Q: What does ωB97X-D3(BJ) give for the SiH3OCH3 + BH3 → SiH4 + BH2OCH3 TS (ligand exchange, gas phase) (via the spin-singlet route)?
A: The forming B–O bond length is 1.48 angstrom and the B–O Mayer bond order (forming bond) is 0.84.

Task: estimate the B3LYP-D4/C-PCM result for the first transition state in the aqueous cleavage of the B-O bond of B(OH)2-OSi(OH)3 (a cluster model of borosilicate glass) by OH⁻ (1 further explicit water, etchant at 1 mol/L, associative path; at this point: B-O forms and 2 H transfers).
Answer: length of the B–O bond to the leaving group 1.449 angstrom, modulus of the imaginary frequency ωi 778 1/cm, forming B–O bond distance 1.595 angstrom and entering group–reaction centre–leaving group angle 104 °

Q: What does B3LYP-D4/C-PCM give for the second transition state in the aqueous cleavage of the B-O bond of B(OH)2-OSi(OH)3 (a cluster model of borosilicate glass) by HF (6 further explicit waters, etchant at 1 mol/L, associative path; at this point: H transfer)?
A: The length of the B–O bond to the leaving group is 1.550 angstrom and the modulus of the imaginary frequency ωi is 559 1/cm.